Within one-shot HSE06 on r2SCAN+rVV10 orbitals and geometries, a free-standing (001) film of 6 cation layers cut from monoclinic (P21/c) ZrO2 (2×1 cell, bare, doped with 2 Ga for Zr and 1 O vacancy per 54 Å² cell, dopants in the second cation layer) (remark: not checked against measurements; the doped film is only metastable) is found to have a Ga incorporation energy per Ga (β-Ga₂O₃ in, monoclinic ZrO₂ out) of 0.575 eV per Ga. an unsupported 7-cation-layer slab model of the (0001) surface of α-Al₂O₃ (corundum, R-3c) (p(2×2), bare surfaces, 1 Ga_Al per 78 Å² cell in the first subsurface cation layer, hkl on a = 4.8, b = 4.8, c = 13.0 Å) was studied in PBEsol on r2SCAN+rVV10 geometries (remark: not checked against measurements), where its solution energy (taking up β-Ga2O3 and giving off corundum) equals 0.230 eV per Ga and its change in vacuum-level offset upon doping (face nearer the dopants minus far face) equals -0.01 eV.